Calculated properties

compound & space group & system & functional & remark & result \\
\hline
rhombohedral LN & R3c & point defect In$_\text{Li}$ & HSE06 & - & distance from the In atom to its nearest neighbour, O (charge +2) 2.08 Å; displacement of the In atom from the lattice site (charge +2) 0.07 Å; distance from the In atom to its nearest neighbour, O (charge +1) 2.09 Å; displacement of the In atom from the lattice site (charge +1) 0.04 Å \\
magnesium aluminum oxide spinel & - & point defect In$_\text{Al}$ & HSE06 & this charge state isn't settled & distance from the In atom to its nearest neighbour, O (charge 0) 2.10 Å; displacement of the In atom from the lattice site (charge 0) 0.00 Å; distance from the In atom to its nearest neighbour, O (charge -2) 2.30 Å; displacement of the In atom from the lattice site (charge -2) 0.38 Å \\
disilicon dinitride oxide & Cmc2$_1$ & point defect In$_\text{Si}$ & HSE06 & - & distance from the In atom to its nearest neighbour, O (charge +1) 1.92 Å; displacement of the In atom from the lattice site (charge +1) 0.33 Å; distance from the In atom to its nearest neighbour, O (charge 0) 1.94 Å; displacement of the In atom from the lattice site (charge 0) 0.35 Å; distance from the In atom to its nearest neighbour, O (charge -1) 1.97 Å; displacement of the In atom from the lattice site (charge -1) 0.20 Å \\
hafnium zirconate & Cmmm & point defect In$_\text{Hf}$ & DD-RSH-CAM & this charge state isn't settled & distance from the In atom to its nearest neighbour, O (charge +1) 2.03 Å; displacement of the In atom from the lattice site (charge +1) 0.32 Å; distance from the In atom to its nearest neighbour, O (charge 0) 2.11 Å; displacement of the In atom from the lattice site (charge 0) 0.12 Å; distance from the In atom to its nearest neighbour, O (charge -1) 2.14 Å; displacement of the In atom from the lattice site (charge -1) 0.00 Å \\
β-gallia & C2/m & point defect In$_\text{Ga}$, 4i Wyckoff site, 6 O neighbours, mean distance 2.00 Å & r2SCAN & - & distance from the In atom to its nearest neighbour, O (charge 0) 2.07 Å; displacement of the In atom from the lattice site (charge 0) 0.05 Å \\
tetragonal barium titanium oxide & - & point defect In$_\text{Ba}$ & HSE06 & the perfect host is probably unstable at 0 K & distance from the In atom to its nearest neighbour, O (charge +1) 2.15 Å; displacement of the In atom from the lattice site (charge +1) 0.84 Å; distance from the In atom to its nearest neighbour, O (charge 0) 2.26 Å; displacement of the In atom from the lattice site (charge 0) 0.67 Å; distance from the In atom to its nearest neighbour, O (charge -1) 2.66 Å; displacement of the In atom from the lattice site (charge -1) 0.17 Å \\
monoclinic ZrO2 & P21/c & In on Zr's site & r2SCAN & this charge state isn't settled & distance from the In atom to its nearest neighbour, O (charge +2) 2.11 Å; displacement of the In atom from the lattice site (charge +2) 0.34 Å; distance from the In atom to its nearest neighbour, O (charge +1) 2.09 Å; displacement of the In atom from the lattice site (charge +1) 0.20 Å \\
B-tantalum(V) oxide & - & point defect In$_\text{Ta}$ & DD-RSH-CAM & - & distance from the In atom to its nearest neighbour, O (charge 0) 2.00 Å; displacement of the In atom from the lattice site (charge 0) 0.28 Å; distance from the In atom to its nearest neighbour, O (charge -1) 2.06 Å; displacement of the In atom from the lattice site (charge -1) 0.14 Å; distance from the In atom to its nearest neighbour, O (charge -2) 2.03 Å; displacement of the In atom from the lattice site (charge -2) 0.05 Å \\
cubic strontium titanium oxide & Pm-3m & point defect In$_\text{Ti}$ & HSE06 & this charge state isn't settled & distance from the In atom to its nearest neighbour, O (charge 0) 2.07 Å; displacement of the In atom from the lattice site (charge 0) 0.04 Å; distance from the In atom to its nearest neighbour, O (charge -1) 2.08 Å; displacement of the In atom from the lattice site (charge -1) 0.00 Å \\
wurtzite beryllia & P6$_3$mc & point defect In$_\text{Be}$ & HSE06 & - & distance from the In atom to its nearest neighbour, O (charge +1) 1.96 Å; displacement of the In atom from the lattice site (charge +1) 0.04 Å; distance from the In atom to its nearest neighbour, O (charge 0) 2.04 Å; displacement of the In atom from the lattice site (charge 0) 0.03 Å; distance from the In atom to its nearest neighbour, O (charge -1) 2.14 Å; displacement of the In atom from the lattice site (charge -1) 0.11 Å \\
lead zirconate titanate 50/50 & R3m & point defect In$_\text{Ti}$ & DD-RSH-CAM & this charge state isn't settled & distance from the In atom to its nearest neighbour, O (charge 0) 2.09 Å; displacement of the In atom from the lattice site (charge 0) 0.05 Å; distance from the In atom to its nearest neighbour, O (charge -1) 2.08 Å; displacement of the In atom from the lattice site (charge -1) 0.05 Å \\
YAG (Y3Al5O12) & Ia-3d & In on Y's site & DD-RSH-CAM & this charge state isn't settled & distance from the In atom to its nearest neighbour, O (charge -2) 2.55 Å; displacement of the In atom from the lattice site (charge -2) 0.00 Å \\